## RbC$_{8}$ (rubidium graphite) in P6/mmm
DFT-LDA results
lowest zone-center optical phonon frequency (negative if imaginary): 59.52 cm-1

## MgSnAs$_{2}$ in R3m
SevenNet-l3i5 (machine-learned potential) results
lowest zone-center optical phonon frequency (negative if imaginary): 50.56 cm-1

## Mg$_{2}$SnSiN$_{4}$ in I-4
DFT (PBEsol) results
lowest zone-center optical phonon frequency (negative if imaginary): 225.7 cm-1
mean clamped-ion dielectric constant: 5.222

## CdMnSeTe in R3m
PET-OMat-S (machine-learned potential) results
remark: not the ground state
lowest zone-center optical phonon frequency (negative if imaginary): 32.86 cm-1

## Ti$_{3}$CN$_{2}$ in P-3m1
PET-MAD-S 1.6 (machine-learned potential) results
lowest zone-center optical phonon frequency (negative if imaginary): 173.4 cm-1

## Sn$_{2}$GeSi in P3m1
DFT (PBE) results
lowest zone-center optical phonon frequency (negative if imaginary): 41.28 cm-1

## MoFePt2 in P4/mmm
MACE-MPA-0 (machine-learned potential) results
lowest zone-center optical phonon frequency (negative if imaginary): 86.94 cm-1

## InGaS3 in R3c
DFT (PBEsol) results
lowest zone-center optical phonon frequency (negative if imaginary): 67.49 cm-1

## HgZnS2 in P3m1
DFT (PBEsol) results
lowest zone-center optical phonon frequency (negative if imaginary): 40.95 cm-1

## MgCd$_{3}$ZnTe$_{5}$ in R3m
SevenNet-0 (machine-learned potential) results
lowest zone-center optical phonon frequency (negative if imaginary): 21.36 cm-1

## TiTaGe$_{2}$Si$_{2}$ in F222
DFT (PBEsol) results
lowest zone-center optical phonon frequency (negative if imaginary): 110.7 cm-1

## TaNbP2 in Pmm2
PET-OMAD-S (machine-learned potential) results
lowest zone-center optical phonon frequency (negative if imaginary): 72.78 cm-1